Computed values

* Ag5Al3 (space group C2/m), (100) surface, 13.9 Å film: hybrid DFT (HSE06) (remark: doubtful: it includes the strain energy of another functional's geometry) surface formation energy 0.8 J/m2
* ordered K2.5Li0.5Sb (space group R-3m, no. 166): hybrid DFT (HSE06) (remark: doubtful: it includes the strain energy of another functional's geometry) formation energy per atom -0.5 eV/atom